Task: estimate the PBEsol result for BaInO$_5$Ta in C2/c.
Answer: atomic volume 15.5 Å3/atom

Task: estimate the optB88-vdW result for the point defect Pd$_{\mathrm{Ta}}$ (site 1 of 3) in 4Ha-Se$_2$Ta (1-in-16 replacement) (remark: doubtful: it includes the strain energy of another functional's geometry).
Answer: substitutional energy 1.74 eV

Q: What does MACE-MPA-0 (machine-learned potential) give for the neutral point defect V$_{\mathrm{Ni}}$ (site 2 of 3) in Ni$_5$Si in Pmmn (Ni-rich limit, 24-atom supercell)?
A: The defect formation energy is 1.21 eV.

Task: estimate the PBEsol result for the neutral point defect V$_{\mathrm{Ti}}$ in Lu$_2$MgO$_6$Ti in P2$_1$/c (40-atom supercell).
Answer: calculated width of the largest electronic gap close to E$_F$ 3.129 eV and calculated electronic gap between occupied and empty levels 0.000 eV

Task: estimate the SOGGA result for Os substituting for Fe in CrFe2AlC in P4/mmm (1 in 12).
Answer: density of electronic states g(E) within roughly 0.4 eV on either side of the Fermi level 0.908 states/eV per atom, spin polarization near the Fermi level -17.93 %, net μ$_{spin}$ per cell 20.07 Bohr magnetons and largest atomic spin magnetic moment 1.469 Bohr magnetons

Q: What does HSE06 give for the point defect Be$_{\mathrm{Pb}}$ in scrutinyite (O$_2$Pb) (1-in-8 replacement) (remark: doubtful: a hybrid seldom loses a moment, so this one has probably kept a false state from its start)?
A: The calculated width of the largest electronic gap close to E$_F$ is 0.882 eV, the calculated electronic gap between occupied and empty levels is 0.882 eV, the net μ$_{spin}$ per cell is 0.000 Bohr magnetons and the largest atomic spin magnetic moment is 0.655 Bohr magnetons.
In experiments on undoped O2Pb (β, P42/mnm), the optical gap is 1.7 eV.

Task: estimate the r2SCAN result for the neutral point defect V$_{\mathrm{Si}}$ (next to 1 C) in CGe$_5$Si$_6$ in C222 (24-atom supercell, elemental reference states).
Answer: defect formation energy 2.21 eV

Task: estimate the r2SCAN result for NiAs-type AlAs in P63/mmc (remark: doubtful).
Answer: density of electronic states g(E) within roughly 0.4 eV on either side of the Fermi level 0.217 states/eV per atom

Q: What does PBEsol give for the neutral point defect V$_{\mathrm{La}}$ (site 4 of 4) in CaLa$_9$Y$_2$ in P4/mmm (24-atom supercell, elemental reference states)?
A: The defect formation energy is 1.63 eV.

Q: What does SOGGA give for CoNi$_2$RhRu$_2$ in Cm?
A: The net spin moment is 0.39 Bohr magnetons per atom.

Q: What does HSEsol give for the (010) surface of Cd2HgS2Se in Imm2 (4.2 Å film)?
A: The electron affinity is 3.70 eV.

Task: estimate the HSE06 result for Ca$_3$Pd$_2$Sn$_3$ in C2/m.
Answer: calculated electronic band gap 0.00 eV

Q: What does HSE06 give for the neutral point defect V$_{\mathrm{Mg}}$ (site 2 of 2) in CaMg$_6$Y in P-6m2 (48-atom supercell)?
A: The density of electronic states g(E) within roughly 0.4 eV on either side of the Fermi level is 0.567 states/eV per atom.

Q: What does r2SCAN give for Ge$_2$RuV$_5$ in P-4m2?
A: The unit cell dimension a is 4.706 Å and the c is 4.758 Å.

Q: What does PET-MAD-S 1.6 (machine-learned potential) give for BaS$_3$Se$_3$Ta$_2$ in Cm (remark: doubtful: the cell and its end members may not have kept one structure)?
A: The alloy formation enthalpy from the C2/m parent compounds BaTa$_2$S$_6$ and BaTa$_2$Se$_6$ is -5.981 meV/atom.

Task: estimate the PBEsol result for AlGa$_3$In$_2$P$_6$ in Cm (remark: doubtful).
Answer: electron effective mass m* 0.23 m_e

Task: estimate the PBEsol result for the point defect Ni$_{\mathrm{In}}$ in InN in F-43m (1-in-16 replacement).
Answer: calculated electronic gap between occupied and empty levels 0.000 eV

Task: estimate the LAK result for the La$_2$MgO$_4$(110) surface in Cmce (film thickness 12.5 Å).
Answer: valence band maximum below the vacuum level 4.94 eV

Q: What does r2SCAN+rVV10 give for the AuPtTi(110) surface in P4/nmm (film thickness 9.5 Å)?
A: The work function Φ is 4.83 eV.

Q: What does PBEsol give for the Cs$_2$Te$_3$(100) surface in Immm (film thickness 6.6 Å)?
A: The work function Φ is 3.77 eV.

Task: estimate the SCAN+rVV10 result for BiCu$_6$SbTe$_8$ in Amm2.
Answer: density of electronic states g(E) within roughly 0.4 eV on either side of the Fermi level 0.426 states/eV per atom

Task: estimate the HSE06+D3(BJ) result for the point defect Ir$_{\mathrm{Ga}}$ in 2H beta-GaSe (1-in-16 replacement) (remark: doubtful: it includes the strain energy of another functional's geometry).
Answer: substitutional energy 3.13 eV

Q: What does LDA give for CdSb$_2$Sr$_2$ in Cmc2$_1$?
A: The calculated electronic band gap is 0.57 eV.

Task: estimate the HSE06 result for AgBi$_2$NaO$_{16}$W$_4$ in Cm.
Answer: mean Ag–neighbor distance (2 nearest neighbors) 2.319 Å and mean Na–neighbor distance (2 nearest neighbors) 2.310 Å

Q: What does LDA give for AsKRb$_2$ in P6$_3$/mmc (remark: doubtful: it includes the strain energy of another functional's geometry)?
A: The ΔE$_f$ is -0.34 eV per atom.

Q: What does HSE06 give for the Ge$_2$Hf$_2$Ru(100) surface in P4/mbm (film thickness 9.6 Å)?
A: The calculated electronic band gap is 0.00 eV.

Task: estimate the HSE12 result for BrO$_3$Tl in R3m.
Answer: electron effective mass m* 0.64 m_e

Q: What does HISS give for a (110) film of WIr3Co2 (about 8 Å thick (on the ordered crystal's own axes)) (remark: doubtful: the run may have ended in a false, metastable or unconverged electronic or spin state)?
A: The density of electronic states g(E) within roughly 0.2 eV on either side of the Fermi level is 0.342 states/eV per atom, the spin polarization near the Fermi level is 10.52 % and the largest atomic spin magnetic moment is 2.488 Bohr magnetons.

Task: estimate the r2SCAN result for the Al$_5$NiRh$_6$(010) surface in Cmmm (film thickness 12.6 Å).
Answer: density of electronic states g(E) within roughly 0.2 eV on either side of the Fermi level 0.413 states/eV per atom, spin polarization near the Fermi level -26.97 % and largest atomic spin magnetic moment 1.002 Bohr magnetons

Task: estimate the LDA result for the Mo$_5$W$_4$(110) surface in I4/mmm (film thickness 20.0 Å).
Answer: calculated electronic band gap 0.00 eV

Q: What does PBEsol+D3(BJ) give for In2AlGaO6 in Cm (remark: doubtful: it includes the strain energy of another functional's geometry)?
A: The alloy formation enthalpy from the Cmc21 parent compounds InGaO$_3$ and InAlO$_3$ is 5.521 meV/atom.

Task: estimate the OFR2 result for Ta7NbN8 in P-6m2.
Answer: density of electronic states g(E) within roughly 0.4 eV on either side of the Fermi level 0.174 states/eV per atom